Computed values

DFT (r2SCAN) gives orthorhombic Hf3FeZn2 in Cmmm a Fe local moment of 1.71 μB.

DFT (r2SCAN) predicts that orthorhombic LuFe6Ga6 in Immm has a Lu local moment of -0.15 μB.